{"formula": "a-SiO2 surface with OH coverage of 4.1 nm⁻²", "case": "etch step (*O)2SiF2 + H(g) → (*O)SiF2• + *OH (H• breaking the Si-O back bond, from the O side; once the site has reacted with 1 HF), initial bond lengths of one Si at the site: Si–F 1.57, 1.58 Å and Si–O 1.60, 1.61 Å, 1.61 Å bond cleaved, 1.45 nm² cell", "xc": "r2SCAN+rVV10", "remark": "one patch of a glass that a learned potential made; one site of one small amorphous model; the surface is metastable, as it has a lower form", "shift in the cell's outward dipole moment in the adsorbed-product state, referenced to the surface before the step [e Å]": -0.25}